DFT results

Formula  Symmetry  Case  Theory  Result
Al4Fe3  I4/mmm, tetragonal  -  HSE  total magnetic moment per atom 1.00 μB/atom
B2Al5As4P3  R3m, rhombohedral  -  GGA-PBEsol  directionally averaged hole effective mass (harmonic mean) 0.331 mₑ
Ni5Ti  Cmmm, orthorhombic  +1.5% equibiaxial strain in (001)  GGA-PBEsol  volume 11.1 Å3/atom
V2Ba3O3S4  P63, hexagonal  -  BEEF-vdW  DOS near EF (about ±0.4 eV) 0.223 states/eV per atom; near-EF spin polarization 90.96 %; maximum local spin moment 1.829 μB
VGa2O4  Imma  -  CHGNet 0.3.0 (machine-learned potential)  incompressibility 142 GPa
CuCsBr3  I4/mmm, tetragonal  +1.6% strain applied along the [001] axis  GGA-PBEsol  E(ε) − E(0) 0.490 meV atom⁻¹; uniaxial stress σ (positive in tension) 0.383 GPa
Pd3CoZr8  P4/mmm, tetragonal  fixed Ti8CoPd3 cell  v2-sregTM  calculated band-gap energy 0.00 eV
Au4Cr  I4/m, tetragonal  120-degree spiral spin configuration  GGA-PBEsol  total magnetic moment per atom 0.00 μB/atom
AuPt  R-3m, rhombohedral  -  SevenNet-l3i5 (machine-learned potential)  volume 16.8 Å3/atom
PbInTi4N2  P-6m2, hexagonal  -1.2% equibiaxial strain in (0001)  GGA-PBEsol  DOS near EF (about ±0.2 eV) 0.687 states/eV per atom; E(ε) − E(0) 4.109 meV atom⁻¹; average in-plane stress (tensile positive) -3.153 GPa
ZrCuAl  Imma  on the lattice of TiCuAl  HSE  total magnetic moment per atom 0.36 μB/atom
C4H5BrIN3  P-1, triclinic  -  HSE06+D3  ρ 2.508 g cm⁻³; mean nearest-neighbour distance 1.266 Å; lattice parameter a 6.127 Å; cell parameter along the b axis 7.845 Å; c-axis length 8.689 Å; mean first-shell distance at the I site 2.377 Å
Ta3NbRu4  I4/mmm  +1.6% uniaxial strain along [110]  GGA-PBEsol  DOS near EF (about ±0.2 eV) 0.850 states/eV per atom; E(ε) − E(0) 3.980 meV atom⁻¹; uniaxial stress σ (positive in tension) 4.859 GPa
TlZn2Au8  C2/m, monoclinic  -  r²SCAN  DOS near EF (about ±0.4 eV) 0.252 states/eV per atom
Ga4BP4Sb  R3m, rhombohedral  -  MACE-MPA-0 (machine-learned potential)  C44 31.47 GPa; νH 0.325; Vickers hardness predicted by an empirical model 4.481 GPa; longitudinal wave speed cL in a polycrystal 5.123 km/s; transverse elastic wave velocity in the polycrystal 2.610 km/s; Debye temperature ΘD from the average sound velocity 318.6 K
Heusler FeCo2Si  -  +3% strain applied along the [111] axis  PET-OMat-S (machine-learned potential)  volume 11.3 Å3/atom
face-centered cubic Ar  -  -  rVV10  volume 33.7 Å3/atom
ZrFeF6  P4/mmm, tetragonal  P4/mmm ordered phase, 33% dissimilar pairs  v2-sregTM  total magnetic moment per atom 0.53 μB/atom
Ga2CuHf6  P-62m, hexagonal  -  GGA-PBEsol  volume 19.0 Å3/atom
CdNi2Pd  P4/mmm, tetragonal  -  r²SCAN  DOS near EF (about ±0.2 eV) 0.727 states/eV per atom; mean magnitude of the group velocity on the Fermi surface 3.741 10⁵ m/s; near-EF spin polarization -62.56 %; isotropic shear modulus μ (Hill approximation) 55.63 GPa; Young's modulus (Voigt–Reuss–Hill average) 149.3 GPa; C11 207.6 GPa
Sc3MgO  Pm-3m, cubic  -  SevenNet-0 (machine-learned potential)  longitudinal wave speed cL in a polycrystal 8.280 km/s; transverse elastic wave velocity in the polycrystal 4.369 km/s; Debye temperature ΘD from the average sound velocity 561.1 K
C28H30O2S2  P-1, triclinic  under 2 GPa pressure  r2SCAN+D3(BJ)  lowest zone-center optical phonon frequency (negative if imaginary) 48.93 1/cm
InNiTlF6  P312, trigonal  fixed TlNiGaF6 cell  optB88-vdW  total magnetic moment per atom 0.22 μB/atom
SnGeO3  R-3  +2% uniaxial strain along [11-20]  HSE  calculated band-gap energy 2.79 eV
MgLi2I4  Cmmm, orthorhombic  -  RS-DDH  calculated Eg^dir 5.208 eV
Pt2TaSe3Te3  Cm, monoclinic  under 4 GPa pressure  r2SCAN+D3(BJ)  DOS near EF (about ±0.2 eV) 0.469 states/eV per atom
Be2Hg2MgTe5  R3m, rhombohedral  -  GGA-PBEsol  volume 29.2 Å3/atom
AlLaBaS4  P21/m, monoclinic  -  GGA-PBEsol  CBM effective mass 0.66 mₑ
Al2ZnPd5  Cmmm, orthorhombic  -  DFT-LDA  DOS near EF (about ±0.2 eV) 0.188 states/eV per atom
CoRu2MgC  P4/mmm, tetragonal  -  GGA-PBEsol  volume 12.0 Å3/atom
MoK2OCl5  I4mm, tetragonal  -3% strain applied along the [100] axis  WC  total magnetic moment per atom 0.11 μB/atom
Sb2Ga2S3Te3  R3m  -  r2SCAN+rVV10  lattice parameter a 3.924 Å; c-axis length 57.30 Å; ρ 5.619 g cm⁻³; mean nearest-neighbour distance 2.738 Å